First-principles data

Formula & Case & Theory & Remark & out-of-plane IR intensity per cell [km/mol] \\
\hline
α-cristobalite SiO$_{2}$(101) surface with 4.9 single silanol groups per nm² & band of the skeletal bend at CH bonded to two C and Hf (mixed with the skeletal bend at Hf bonded to 11 C and O; the highest in wavenumber of 3 such; 2 modes per cell) at the reacting site after the step O-H* + Hf(MeCp)2Me(OMe) → O-Hf(MeCp)2Me* + MeOH, cell area 1.6 nm² & rev-vdW-DF2 & not checked against measurements; the product may have lower forms & 0.5 \\